Computed values

r²SCAN+U run on La2NiMnO6 (lanthanum nickel manganese oxide) (space group No. 12) finished: electron mass (along b) = 0.91 m_e, electron mass (at 3° from c) = 1.1 m_e, electron mass (at 3° from the normal to the bc plane) = 1.9 m_e
r²SCAN+rVV10 run on Na3Sc3CrTe8 (space group No. 166) finished: nearest neighbours (Cr–Te) = 2.80 Å, nearest neighbours (Sc–Te) = 2.91 Å, nearest neighbours (Na–Te) = 3.16 Å